Calculated properties

[DFT-HSE06] cubic Y2O3 [Ia-3, No. 206], Pd hopping between interstitial positions, path: the lowest for long-range travel, charge 0 (remark: a rival form or path lies close; not checked against measurements): migration volume (positive if pressure raises the barrier) = -3.9 Å^3, dE_m/dε for in-plane biaxial strain, (001) plane (ε > 0 in tension, min. over orientations) = 25 meV/%, rate of change of the diffusion barrier with equibiaxial tensile strain in the (001) plane, highest value over orientations = 57 meV/%, lower limit over orientations of the slope of hopping barrier versus tensile strain, uniaxial loading along [110] = -17 meV/%, (∂Em/∂ε)_max over orientations, uniaxial stress along [110], tension positive = 44 meV/%
[HSE06 (relaxed in HSE06)] hydrogen interstitial (H_i) in amorphous In-Zn oxide with In:Zn = 2:1, 168-atom model no. 1, EF = E_CBM, chemical potential from ½H2 (remark: a learned potential made the glass; the activation energy is too high, to judge by measurements): ΔEf(min) + ΔEm(long-range) for charge state +1 = -0.11 eV
[r²SCAN+rVV10] HfO2:(Y,Ta) in the polar Pca2₁ phase, on 6.25% and 6.25% of cation sites respectively, (001) thin film, in-plane biaxial strain -2%, one Hf28Y2Ta2O64 quasirandom supercell, homogeneous ferroelectric switching along the Pbcm path in which O²⁻ penetrates the cation planes: average volume per cation in the transition-state structure = 32.18 Å^3, calculated electronic band gap (at the transition state) = 4.2 eV
[DFT-r2SCAN] P diffusion along the coherent interface of Rh(111) with Ru(0001), surface cell ratio 1:1, misorientation 0°, Ru strain ε1 = -0.6%, ε2 = -0.6% (remark: this method missed its lab check; an idealized interface): energy of substitutional P above the most favourable P configuration there = 0.00 eV, energy of the P_Rh–V_Rh pair relative to the most stable P state there = 1.31 eV, ΔE of the P interstitial or interstitialcy vs. the most stable P configuration there = 0.94 eV
[LAK with a full core hole on r²SCAN geometries] amorphous oxide with a metal composition of In:Ga:Zn = 1:4:1, O atom (neighbours Ga at 1.85 Å (which has 4 O), Ga at 1.86 Å (4 O), Ga at 1.97 Å (5 O)), defect-free, melt-quenched sample 2, broadened by 1 eV, energy scale aligned to the experimental peak of ZnO (remark: not checked against measurements; a learned potential made the glass): σ_peak (O K-edge absorption, 1st of 3 peaks) = 1.13 Mb, absolute height of the 2nd of 3 peaks in the oxygen K-edge absorption spectrum = 0.76 Mb, σ_abs at the 3rd of 3 O K-edge peaks = 0.67 Mb
[HSE06 ΔSCF on r²SCAN geometries] cubic ZnS, substitutional Na impurity at the Zn site paired with a S vacancy (Na(Zn)–V(S)), charge +1, atom: Na with 3 S at 2.63 Å, part of the defect (remark: such values missed their lab check, which had only other elements): Na 1s core-level binding energy shift relative to substitutional Na on the Zn site in charge state -1 = 2.56 eV
[DFT-r2SCAN] Ga_Al near the a-Al2O3/a-InGaZn4O7 interface, d = 1.8 Å from interface 2 into a-Al2O3, local coordination 5 × O (remark: one site in one model; shallow levels aren't counted): stable charge q between the valence and conduction band edges of a-InGaZn4O7 = 0.00 e
[DFT-r2SCAN] Co at the coincidence interface of Ru(0001) with Ti(0001), one solute atom per 1.01 nm², matched at 16:13 surface cells, rotated by 13.9°, Ti strained by 2.2% and 2.2% (remark: this method missed its lab check; an idealized interface, with no sites tried inside the Ti; the conductor would break within itself first): Rice-Wang strengthening energy per solute atom (positive = strengthening, negative = embrittling), solute remaining on the Ti surface = 0.19 eV, change in work of separation per area for cleavage that leaves the solute on titanium = 0.03 J/m²
[DFT-HSE06] α-GaN, substitutional Fe impurity at the Ga site paired with a substitutional Li impurity at the Ga site (Fe(Ga)–Li(Ga)), charge -1, spin 3, about Cs symmetry, nucleus: N with 3 Ga at 1.94 to 1.95 Å, 3.31 Å from the atom with the most spin (remark: a state with opposed spins is lower; not HSE06's ground state): smallest-magnitude principal value of the ¹⁴N hyperfine tensor = -1.14 MHz, ¹⁴N principal hyperfine coupling constant (middle by magnitude) = -1.41 MHz, ¹⁴N hyperfine A-tensor eigenvalue with the largest absolute value = 16.9 MHz, part of the ¹⁴N hyperfine constant a_iso due to core-electron spin polarization = -6.19 MHz
[DFT-HSE06] interstitial C near the SiO2/4H-SiC interfaces on both polar faces (model 3), a-SiO2 on 4H-SiC(0001), Si face, interface 1, 1.3 Å into the SiO2, neighbours 1 O, 1 Si at q = +2, 1 O, 2 Si at q = -2 (remark: one site in one model; includes a wider rearrangement of the stack; this method missed its lab check): 0/-1 trap level above the valence band edge of amorphous SiO2 = 5.54 eV, energy from the 0/-1 transition level up to the amorphous SiO2 CBM = 1.93 eV
[B3LYP-D4/C-PCM] fourth TS on the aqueous pathway for OH⁻-induced Si–O bond cleavage in the Si(OH)2F–OSiH3 cluster representing SiO2, 6 further explicit waters, etchant at 1 mol/L, associative path; at this point: Si-O breaks: d(Si–O) for the bond to the leaving group = 2.349 Å, imaginary frequency magnitude = 123 cm⁻¹
[LAK on r²SCAN geometries] amorphous oxide with a metal composition of In:Ga:Zn = 3:1:1, O atom (bonded to 3 In and 1 Zn; 2.74 Å from the defect) at an O vacancy (charge 0; the missing O was bonded to 2 In and 1 Ga; nearest metals In at 1.6 Å, Ga at 1.7 Å, In at 2.2 Å, In at 3.1 Å and Zn at 3.5 Å) (remark: such values missed their lab check; a learned potential made the glass): C_Q (e²qQ/h) of ¹⁷O = 3.56 MHz
[r²SCAN+rVV10] Si(100)-(2×1), with one OH and one H on each dimer, and every OH on the same side of the row, band of the bend of SiH bonded to three Si (2 modes per cell) at the reacting site after the step O-H* + O-HfCl3* → (O)2HfCl2* + HCl (earlier: HfCl4 binds at O-H and loses Cl as HCl), 1.2 nm² cell (remark: not checked against measurements; the product may have lower forms): IR intensity per cell with the field normal to the surface = 0.9 km/mol
[PW6B95-D3(BJ)//ωB97X-D3(BJ)] SiBr4 + Ga(CH3)3 → SiBr3CH3 + Ga(CH3)2Br (gas-phase ligand exchange) (remark: not checked against measurements): enthalpy barrier at 298 K with respect to the free reactants on the singlet potential energy surface = 94.2 kJ mol⁻¹
[RPBE at r²SCAN's lattice] zinc-blende InP [F-43m], Mg on In's site next to P on In's site, charge 0, C1 symmetry (remark: further local modes may be missing): ⟨d(P–P)⟩ over 3 P neighbors of the defect P (64-site cell, single k-point) = 2.319 Å, average distance between the defect Mg and its 3 neighbouring P atoms in a supercell of 64 lattice sites sampled at a single k-point = 2.509 Å
[HISS + one-dimensional multiphonon theory with HSE06 coupling] monoclinic HfO2 [P2_1/c, No. 14], substitutional Si impurity at the Hf site paired with an O vacancy (Si(Hf)–V(O)), at the O site with 3 Hf neighbors (average distance 2.08 Å), spin moment 1 μB in the +1 charge state and 0 μB in the 0 charge state, with the 0 charge state in a metastable structure (remark: one charge is never the lowest (negative U); near or past the s-wave limit, so it only shows fast capture; such values missed their lab check badly, and real capture can be far faster): direct non-radiative multiphonon capture cross-section for electrons at room temperature, defect initially in charge state +1 = 6.3e-13 cm²
[TASK] C_O near the a-SiO2/a-InGaZnO4 interface, 1.7 Å from interface 1 on the amorphous InGaZnO4 side (remark: one site in one model; a metastable level in HSE06; the glass itself may hold the carrier; includes a wider rearrangement of the stack; the same calculation in HSE06 missed its lab check): +3/+2 trap level above the valence band edge of amorphous InGaZnO4 = 1.50 eV, +2/+1 trap level above the valence band edge of amorphous InGaZnO4 = 1.97 eV
[optB88-vdW//rev-vdW-DF2] Al(C2H5)3 on the Al/Co-terminated (110) surface of CoAl at an initial PF3 coverage of 2.2 nm⁻², 0.91 nm² surface supercell (remark: the same calculation in rev-vdW-DF2 missed its lab check on clean surfaces; an adsorbed state may be short-lived; it may split as it lands): Ead (negative = bound) = -1.31 eV, weakening of adsorption relative to the clean surface (positive if weaker) = 0.36 eV
[r²SCAN on HSE06 geometries] monoclinic ZrO2 [P21/c], N on O's site next to Sr on Zr's site, charge +2, spin 1/2, on the O site with 3 Zr at a mean 2.09 Å, about C1 symmetry, nucleus: Sr with 7 O at 2.28 to 3.05 Å, part of the defect, 3.39 Å from the atom with the most spin (remark: the isotropic part lacks core polarization): isotropic ⁸⁷Sr hyperfine coupling constant = -0.54 MHz, b(⁸⁷Sr) (hyperfine convention A∥ = a + 2b) = -0.17 MHz
[rev-vdW-DF2] hydroxylated α-cristobalite SiO2(101) (single silanols, 4.9 OH/nm²), band of the rock of CH3 bonded to C (mixed with the C-C stretch of CH3 bonded to C; the 3rd highest in wavenumber of 5 such; 4 modes per cell) at the reacting site after the step O-SiMe3* + [AlMe2(OiPr)]2 → O-Al2Me3(OiPr)2* + SiMe4 (earlier: SiMe3(NMe2) binds at O-H and loses NMe2 as HNMe2), 1.6 nm² supercell (remark: not checked against measurements; the product may have lower forms): IR intensity per cell with the field normal to the surface = 6.2 km/mol
[HSE06-D3(BJ)//r²SCAN+rVV10 with a ωB97M-V cluster correction] NH2/NH-terminated β-Si3N4(0001) (6.0 NH2/nm², 6.0 NH/nm²), etch step (*N)2(*NH)Sn(NH2) + HF(g) + H2O(g) → (*N)2(*NH)SnF + H2O(g) + NH3(g) (HF replacing NH2, with H2O as the proton's relay; Sn in place of the reacting Si atom), 1.50 nm² supercell (remark: not checked against measurements; a proton is already shared or passed in the adsorbed state): co-adsorption energy of the two reactant molecules (negative if bound) = -1.23 eV
[DD-PBE0] interstitial H in amorphous In-Hf-Zn oxide (In:Hf:Zn = 3:1:2), 18 sampled sites that can trap electrons, Fermi level at the conduction band minimum (remark: a learned potential made the glass; not checked against measurements): proportion of sites with a stable charge of +1 = 72 %, proportion of sites with a stable charge of -1 = 28 %
[ωB97M-V//r²SCAN+rVV10] F-covered bixbyite In2O3(111) with 3.4 F atoms per nm², reaction In* + 3 F* + 3 HI(g) → In vacancy + InI3(g) + 3 HF(g) at a top In atom (originally bonded to 3 O and 3 F), surface unit cell of 1.78 nm² (remark: r2SCAN+rVV10 missed its lab check on which materials etch): net reaction energy per atom removed = 3.76 eV
[optB88-vdW on rev-vdW-DF2 geometries] uncoated RuAl(110) substrate, ordered monolayer of the carboxylic acid C12H25NO2 (R-COOH → RCOO* + ½ H2, R = 11-aminoundecyl), 3.99 molecules per square nanometre, with 1 in the computational cell (remark: not checked against measurements; r2SCAN+rVV10's magnetism here may be an artefact): monolayer formation energy per molecule from the uncoated substrate and the vapor (negative values favorable) = -2.83 eV